DFT results

Zr-for-Al substitution at the Σ5 (310)[001] symmetric tilt grain boundary in NiAl of CsCl type, one solute per 0.78 nm² of boundary area by RPBE (remark: not checked against measurements) => lowest segregation energy, referenced to a substitutional site in bulk NiAl (negative values favour segregation) -0.82 eV